First-principles data

The etch step (*O)3Si(OSi(CH3)3) + HCl(g) → (*O)3SiCl + Si(CH3)3(OH)(g) (HCl replacing OSi(CH3)3) on a-SiO2 with 2.1 OSiMe3/nm² and 2.1 OH/nm² (Si center with Si-O distances of 1.59, 1.61, 1.65 and 1.65 Å before reaction, 1.59 Å bond cleaved, 1.45 nm² simulation cell) was studied in HSE06-D3(BJ)//r²SCAN+rVV10 with a CCSD(T) cluster correction (remark: r2SCAN+rVV10 missed its lab check on barriers; a higher saddle may lie on the way; one patch of a glass that a learned potential made; one site of one small amorphous model; the saddle covers only a later part of the step), where its activation barrier (from the adsorbed state) equals 1.58 eV and its transition-state energy (relative to the separated reactants) equals 1.19 eV.

The etch step (*N)SiF3 + HF(g) + H2O(g) → *NH + H2O(g) + SiF4(g) (HF breaking the last Si-N back bond, with H2O as the proton's relay; once the site has reacted with 2 HF) on F/NH-terminated β-Si3N4(0001) (6.0 F/nm², 6.0 NH/nm²) (periodic slab with a lateral area of 1.50 nm²) was studied in RPBE//r²SCAN+rVV10 (remark: r2SCAN+rVV10 missed its lab check on barriers), where its activation barrier (from the adsorbed state) equals 1.40 eV, its transition-state energy (relative to the separated reactants) equals 1.04 eV and its reverse barrier (from the adsorbed products) equals 2.29 eV.

Within HSE06-D3(BJ)//r²SCAN+rVV10, the etch step (*Ge)2(*GeF)GeF + H2O(g) → (*Ge)2GeF(OH) + *GeHF (H2O breaking the Ge-Ge dimer bond) on (2×1)-reconstructed Ge(100) surface with each dimer atom capped by a single F (periodic slab with a lateral area of 1.28 nm²) (remark: r2SCAN+rVV10 missed its lab check on barriers) is found to have an activation barrier (from the adsorbed state) of 0.93 eV, a transition-state energy (relative to the separated reactants) of 0.30 eV and a reverse barrier of 0.88 eV.